DFT results

Q: What does r2SCAN meta-GGA give for Sc3HfZr2P6 (C2/m)?
A: The mean interatomic distance between hafnium and its 6 nearest neighbouring atoms is 2.629 Å and the mean interatomic distance between zirconium and its 6 nearest neighbouring atoms is 2.650 Å.

Q: What does HSE06 hybrid DFT give for HfZrTaNb5S12 (P1)?
A: The mean interatomic distance between hafnium and its 6 nearest neighbouring atoms is 2.508 Å.

Q: What does r²SCAN+D3(BJ) give for HfPt2S8Zr (#12)?
A: The mean interatomic distance between hafnium and its 6 nearest neighbouring atoms is 2.529 Å and the mean interatomic distance between zirconium and its 6 nearest neighbouring atoms is 2.548 Å.

Q: What does r²SCAN+rVV10 give for Hf2SnS6 (C2/m)?
A: The mean interatomic distance between hafnium and its 6 nearest neighbouring atoms is 2.549 Å.

Task: estimate the r²SCAN+D3(BJ) result for HfSe4Sn2Te4Zr (#12).
Answer: mean interatomic distance between hafnium and its 6 nearest neighbouring atoms 2.868 Å and mean interatomic distance between zirconium and its 6 nearest neighbouring atoms 2.887 Å